Computed values

With rev-vdW-DF2, we obtain for Zn(hfac) adsorbed on Ir(111) (hfac: hexafluoroacetylacetonate) a shortest Zn-Ir distance (adsorbate Zn, surface Ir) of 2.55 angstrom, a shortest O-Ir distance (adsorbate O, surface Ir) of 2.09 angstrom, a shortest C-Ir distance (adsorbate C, surface Ir) of 2.16 angstrom, a d_max(Zn-O) within the adsorbate of 2.23 angstrom, a d_max(O-C) within the adsorbate of 1.40 angstrom and a longest C-C bond length in the adsorbate of 1.55 angstrom.